With DFT-r2SCAN, we obtain for La2W3O12 (lanthanum(III) tungstate) (space group C2/c) a mean distance from La to its 8 nearest neighbours of 2.513 Å.
With DFT-HSE06, we obtain for LaY3Ni4O10 (space group Pm) a mean distance from La to its 8 nearest neighbours of 2.480 Å and a mean distance from Y to its 8 nearest neighbours of 2.407 Å.
Calculations on LaYTaNbO8 (space group C2) with DFT-HSE06 yield a mean distance from La to its 8 nearest neighbours of 2.472 Å and a mean distance from Y to its 8 nearest neighbours of 2.394 Å.
With DFT-PBEsol, we obtain for La3YLu4O12 (space group Pm) a mean distance from La to its 8 nearest neighbours of 2.635 Å and a mean distance from Y to its 8 nearest neighbours of 2.545 Å.